alpha-B<sub>2</sub>Mo was studied in DFT-r2SCAN, where its heat of formation equals -0.27 eV/atom. Experiment gives B2Mo (P6/mmm) a formation enthalpy of -96.2 kJ/mol (hexagonal, 298 K).
A sheet of ZrPtSe3Te [Cm] (1 layer) was studied in PBE+D3(BJ), where its heat of formation equals -0.60 eV/atom.
GeNiPd [Pmn2<sub>1</sub>] was studied in DFT-PBEsol, where its heat of formation equals -0.40 eV/atom.
A 2D sheet of In<sub>3</sub>SSe<sub>2</sub> [Cm] (1 layer thick) was studied in PET-MAD-S 1.6+D3(BJ) (machine-learned potential), where its heat of formation equals -0.63 eV/atom.